Simulation summary

crystal  case  theory  remark  shift of the onset of the O K-edge absorption (relative to the same atom without the defect) [eV]  shift of the centroid of the O K-edge absorption (relative to the same atom without the defect) [eV]
InGaZnO4 in a low-density amorphous state at 5.24 g/cm³  O atom (neighbours Ga at 1.87 Å (which has 4 O), In at 2.02 Å (4 O), Zn at 2.17 Å (4 O); 1.84 Å from the defect) at an O vacancy (charge +2; the missing O was bonded to 1 In, 2 Ga and 1 Zn; nearest metals Ga at 1.9 Å, Ga at 2.0 Å, Zn at 2.1 Å, In at 2.5 Å and Zn at 3.7 Å)  r2SCAN with half a core hole  such values missed their lab check; a learned potential made the glass; includes a lasting rearrangement of the glass  -0.02  -0.39